Calculated properties

LaMg₅Y₂ (#139), neutral lanthanum-on-yttrium antisite defect, 40-atom cell by DFT-LDA → density of electronic states g(E) within roughly 0.4 eV on either side of the Fermi level 0.837 states/eV per atom
tetragonal AgCl₂Cs, neutral silver vacancy, 32-atom cell, from the pure elements by WC → E_f 0.68 eV
CdHg3Se3S (R3m) by r²SCAN → E_form -0.35 eV per atom
IrSb₂Zr₆ (#189) by BEEF-vdW → density of electronic states g(E) within roughly 0.4 eV on either side of the Fermi level 0.839 states/eV per atom